DFT results

Calculations on Cu₃B₂P₂O₉(HPO₄)(OH)₂ (space group Cc) with r2SCAN+U yield a net magnetization of 0.04 μB/atom.

Calculations on Zr₂Ir₃Al₉ (space group Cmcm) with r2SCAN yield a single-crystal elastic constant C44 of 110 GPa, a single-crystal elastic constant C55 of 108 GPa and a single-crystal elastic constant C66 of 105 GPa.

Calculations on C₉H₇N₅ (space group P-1) with r2SCAN+rVV10 yield an electron effective mass m_n* (density of states) of 3.4 m_e, an effective density of states in the conduction band at 300 K of 1.6e+20 cm^-3, a ΔE to next CB of 0.00 eV, a valence-band hole effective mass of 4.4 m_e, a DOS effective mass m*_DOS (holes) of 6.9 m_e and a N_v at 300 K of 4.6e+20 cm^-3.

Calculations on Hf₂PtAl₃ (space group R-3m) with r2SCAN yield a Drude plasma frequency of 2.48 eV, an RMS Fermi velocity of 3.45 ×10⁵ m/s, a ρ_0 × λ of 29.8 ×10⁻¹⁶ Ω m², a ħω_p,min of 2.04 eV, a max. plasma freq. of 2.67 eV and a ρλ along the most favorable axis of 26.4 ×10⁻¹⁶ Ω m².

With r2SCAN shifted to the HSE06 gap, we obtain for Ag₉AlS₆ (space group P1) a refractive index at 589 nm for light polarized at 55° to a of 2.98, a refractive index n at 65° from [010] (λ = 589 nm) of 3.01 and a refractive index n at 26° from [010] (λ = 589 nm) of 3.10.

Calculations on Ca2P2Se6 (space group P21/c) with r2SCAN yield an average net Bader charge per Ca atom of 1.54 e, an average net Bader charge per P atom of 0.41 e and an average net Bader charge per Se atom of -0.65 e.

With r2SCAN+rVV10, we obtain for Ga₄Bi₃As (space group P-43m) a compression modulus of 50 GPa.

With r2SCAN+rVV10, we obtain for HgZnTe₂ (space group Cm) a single-crystal elastic constant C11 of 81.4 GPa, a single-crystal elastic constant C12 of 27.6 GPa, a single-crystal elastic constant C13 of 33.6 GPa, a single-crystal elastic constant C22 of 75.0 GPa, a single-crystal elastic constant C23 of 37.8 GPa and a single-crystal elastic constant C33 of 72.6 GPa.

With r2SCAN+rVV10, we obtain for KPuCl₆ (space group C2/m) a shortest Pu–Cl bond length of 2.51 Å and a shortest K–Cl bond length of 3.34 Å.

Calculations on CaTi2Sb2O (space group P4/mmm) with r2SCAN (remark: elastically unstable) yield a crystal density of 5.15 g cm⁻³.

Calculations on Li₂NpS₃ (space group C2/m) with r2SCAN yield a magnitude of m_s(Np) with SOC of 2.75 Bohr magnetons.

Calculations on InV₆Se₈ (space group P-1) with HSE06 yield a theoretical electronic band gap of 0.86 eV.

Calculations on the 121Sb Mössbauer spectrum of Sc4SiC2Sb (space group P-6m2) with r2SCAN yield a Sb isomer shift relative to InSb of -0.88 mm/s, a Sb Mössbauer quadrupole coupling constant e²qQ of 16.05 mm/s, an EFG V_zz (Sb) of -36.6 ×10²¹ V/m² and an antimony electric field gradient (EFG) asymmetry parameter of 0.00.

Calculations on NbPdGa₂ (space group P4/mmm) with r2SCAN yield an interband part of Im ε(ω) at a photon energy of 0.5 eV of 29, an interband part of Im ε(ω) at a photon energy of 0.75 eV of 34, an interband part of Im ε(ω) at a photon energy of 1 eV of 34, an interband part of Im ε(ω) at a photon energy of 1.25 eV of 29, an interband part of Im ε(ω) at a photon energy of 1.5 eV of 25 and an interband part of Im ε(ω) at a photon energy of 2 eV of 19.

With r2SCAN, we obtain for pyrargyrite Ag₃SbS₃ an Ag 4d PDOS per atom integrated over occupied states of 9.8, a VBM-referenced center of mass of the occupied Ag 4d partial DOS of -3.92 eV, a Sb 5s PDOS per atom integrated over occupied states of 1.8, a VBM-referenced center of mass of the occupied Sb 5s partial DOS of -9.14 eV, a Sb 5p PDOS per atom integrated over occupied states of 2.5 and a S 3p PDOS per atom integrated over occupied states of 4.8.

With r2SCAN, we obtain for Mg₂Pt₅Ge (space group Pbam) an unscreened intraband plasma energy of 2.69 eV, a minimum unscreened plasma energy over polarizations of 2.54 eV, a position of the lowest plasmon resonance of 19.39 eV, a plasmonic FOM (−Re ε/Im ε) at 633 nm of 0.27, a solar absorptance at zero transmittance of 36 % and a visible light transmittance of a 10 nm film of 15 %.